{"formula": "clean Ru(0001) vs. amorphous SiO₂ with 4.1 OH/nm²", "case": "initial uptake of bis(cyclopentadienyl)ruthenium after the inhibitor trimethoxy(propyl)silane (100 Pa; a layer with a one-molecule gap in each cell wherever it stays), precursor supplied at 10 Pa", "xc": "transition-state theory on r2SCAN+rVV10 (no better than guessing on published processes)", "remark": "this method missed its lab check on sticking probabilities; first steps on ideal surfaces, not a film's selectivity; one patch of a glass that a learned potential made; the slab has a lower form; this approach missed its lab check on selectivity; uptake on Ru(0001) is rough", "lg of the substrate-to-substrate uptake rate ratio, Ru(0001) divided by SiO₂, T = 150 °C": 18.1, "lg of the substrate-to-substrate uptake rate ratio, Ru(0001) divided by SiO₂, T = 250 °C": 14.1, "lg of the substrate-to-substrate uptake rate ratio, Ru(0001) divided by SiO₂, T = 350 °C": 11.1}